r2SCAN on r2SCAN+rVV10 geometries predicts that a Zn atom (in HOZn; bonded to O, and to 2 O of the surface) of the adsorbed product of the step O-ZnMe* + H2O → O-Zn(OH)* + CH4 (earlier: ZnMe2 binds at O-H and loses Me as CH4) on hydroxylated (0001) slab of wurtzite ZnO (bridging OH: 5.6 nm⁻²) (at a coverage of 0.92/nm²) (remark: the slab has an unscreened polarization field; the product may have lower forms) has a ground-state Bader charge of Zn of 1.20 e, a Bader charge on core-ionised Zn, counting the hole's positive charge of 1.76 e and an adsorbate Bader electron gain in the core-hole state (overstates charge transfer) of 0.38.